{"formula": "Co5Zn4", "sg": "I4/mmm", "xc": "DFT (r2SCAN)", "interband part of Im ε(ω) at a photon energy of 0.5 eV": 73, "interband part of Im ε(ω) at a photon energy of 0.75 eV": 33, "interband part of Im ε(ω) at a photon energy of 1 eV": 23, "interband part of Im ε(ω) at a photon energy of 1.25 eV": 20, "interband part of Im ε(ω) at a photon energy of 1.5 eV": 18, "interband part of Im ε(ω) at a photon energy of 2 eV": 17}
{"formula": "Sr₂CuAuAs₂", "sg": "P6̄m2", "xc": "DFT (r2SCAN)", "interband part of Im ε(ω) at a photon energy of 0.5 eV": 8.1, "interband part of Im ε(ω) at a photon energy of 0.75 eV": 6.6, "interband part of Im ε(ω) at a photon energy of 1 eV": 4.4, "interband part of Im ε(ω) at a photon energy of 1.25 eV": 5.2, "interband part of Im ε(ω) at a photon energy of 1.5 eV": 5.3, "interband part of Im ε(ω) at a photon energy of 2 eV": 7.4}
{"formula": "KSrB₁₂", "sg": "Fm3̄m", "xc": "DFT (r2SCAN)", "interband part of Im ε(ω) at a photon energy of 3 eV": 5.2, "interband part of Im ε(ω) at a photon energy of 5 eV": 5.5}
{"formula": "Pd₅Au₂Al", "sg": "I4/mmm", "xc": "DFT (r2SCAN)", "interband part of Im ε(ω) at a photon energy of 3 eV": 11, "interband part of Im ε(ω) at a photon energy of 5 eV": 5.0}
{"formula": "MgZr3N4", "sg": "I4/mmm", "xc": "DFT (r2SCAN)", "interband part of Im ε(ω) at a photon energy of 3 eV": 2.2, "interband part of Im ε(ω) at a photon energy of 5 eV": 4.9}
{"formula": "CeNiP", "sg": "P6₃/mmc", "xc": "DFT (r2SCAN)", "interband part of Im ε(ω) at a photon energy of 0.5 eV": 18, "interband part of Im ε(ω) at a photon energy of 0.75 eV": 18, "interband part of Im ε(ω) at a photon energy of 1 eV": 21, "interband part of Im ε(ω) at a photon energy of 1.25 eV": 27, "interband part of Im ε(ω) at a photon energy of 1.5 eV": 26, "interband part of Im ε(ω) at a photon energy of 2 eV": 16}
{"formula": "MnIO₂", "sg": "R3̄m", "xc": "r²SCAN+U", "interband part of Im ε(ω) at a photon energy of 3 eV": 2.8, "interband part of Im ε(ω) at a photon energy of 5 eV": 2.8}
{"formula": "Cu₂Ga₃", "sg": "C2/c", "xc": "DFT (r2SCAN)", "interband part of Im ε(ω) at a photon energy of 3 eV": 12, "interband part of Im ε(ω) at a photon energy of 5 eV": 6.0}
{"formula": "HfFeCo₂B", "sg": "P4/mmm", "xc": "DFT (r2SCAN)", "interband part of Im ε(ω) at a photon energy of 0.5 eV": 13, "interband part of Im ε(ω) at a photon energy of 0.75 eV": 16, "interband part of Im ε(ω) at a photon energy of 1 eV": 27, "interband part of Im ε(ω) at a photon energy of 1.25 eV": 23, "interband part of Im ε(ω) at a photon energy of 1.5 eV": 18, "interband part of Im ε(ω) at a photon energy of 2 eV": 20}
{"formula": "YbPdZn", "sg": "Pnma", "xc": "DFT (r2SCAN)", "interband part of Im ε(ω) at a photon energy of 3 eV": 7.6, "interband part of Im ε(ω) at a photon energy of 5 eV": 3.8}
{"formula": "Mg₂Au₅Ge", "sg": "Cmmm", "xc": "DFT (r2SCAN)", "interband part of Im ε(ω) at a photon energy of 0.5 eV": 97, "interband part of Im ε(ω) at a photon energy of 0.75 eV": 93, "interband part of Im ε(ω) at a photon energy of 1 eV": 51, "interband part of Im ε(ω) at a photon energy of 1.25 eV": 34, "interband part of Im ε(ω) at a photon energy of 1.5 eV": 28, "interband part of Im ε(ω) at a photon energy of 2 eV": 15}
{"formula": "Ta₂Ru₅B₂As", "sg": "P4/mbm", "xc": "DFT (r2SCAN)", "interband part of Im ε(ω) at a photon energy of 0.5 eV": 17, "interband part of Im ε(ω) at a photon energy of 0.75 eV": 9.1, "interband part of Im ε(ω) at a photon energy of 1 eV": 23, "interband part of Im ε(ω) at a photon energy of 1.25 eV": 19, "interband part of Im ε(ω) at a photon energy of 1.5 eV": 22, "interband part of Im ε(ω) at a photon energy of 2 eV": 26}
{"formula": "Hf₃Rh₂Sn₃", "sg": "P6̄2m", "xc": "DFT (r2SCAN)", "interband part of Im ε(ω) at a photon energy of 3 eV": 20, "interband part of Im ε(ω) at a photon energy of 5 eV": 11}
{"formula": "Pt₅InSi", "sg": "P4/mmm", "xc": "DFT (r2SCAN)", "interband part of Im ε(ω) at a photon energy of 0.5 eV": 35, "interband part of Im ε(ω) at a photon energy of 0.75 eV": 32, "interband part of Im ε(ω) at a photon energy of 1 eV": 30, "interband part of Im ε(ω) at a photon energy of 1.25 eV": 47, "interband part of Im ε(ω) at a photon energy of 1.5 eV": 37, "interband part of Im ε(ω) at a photon energy of 2 eV": 25}
{"formula": "CaPd₄Sb₂", "sg": "P4₂/mnm", "xc": "DFT (r2SCAN)", "interband part of Im ε(ω) at a photon energy of 3 eV": 7.4, "interband part of Im ε(ω) at a photon energy of 5 eV": 5.2}
{"formula": "La₅Bi₄S", "sg": "Immm", "xc": "r²SCAN+rVV10", "interband part of Im ε(ω) at a photon energy of 0.5 eV": 6.2, "interband part of Im ε(ω) at a photon energy of 0.75 eV": 2.5, "interband part of Im ε(ω) at a photon energy of 1 eV": 2.5, "interband part of Im ε(ω) at a photon energy of 1.25 eV": 6.3, "interband part of Im ε(ω) at a photon energy of 1.5 eV": 8.6, "interband part of Im ε(ω) at a photon energy of 2 eV": 9.3}